Simulation summary

Compound; Space group; Method; Average volume per atom [Å³/atom]
Hf3CN2; Immm; PET-OMat-S (machine-learned potential); 12